## orthorhombic PbSn$_{3}$Te$_{4}$ (space group Cmmm), (010) facet, outermost layer Sn$_{2}$Te$_{2}$, subsurface PbSnTe$_{2}$ and, on the other side, outermost layer PbSnTe$_{2}$, subsurface Sn$_{2}$Te$_{2}$
r²SCAN+rVV10 results
mean surface energy γ: 0.33 J m⁻²
mean direction-averaged surface stress (tensile positive): -0.1 N/m

## InAs2Se6 (space group C2/c), (001) surface, ending in AsSe over Se
r²SCAN+rVV10 results
γ$_{surf}$: 0.15 J m⁻²